| Formula | Case | Method | Remark | Shift on doping of the fourth-lowest level into which the conduction band edge splits [eV] | Spectral weight of the fourth-lowest level into which the conduction band edge splits [%] |
|---|---|---|---|---|---|
| 4H-SiC (P63mc) with Ge on 2.08% of the C sites (1.0×10²¹ cm⁻³) | periodic array of neutral dopants, site beside 4 Si (quasi-cubic), at the undoped r2SCAN lattice, site symmetry 3m, no spin-orbit coupling | HSE06 on r2SCAN geometries | not checked against measurements; another form is close in energy, and other methods may prefer it | 0.213 | 12 |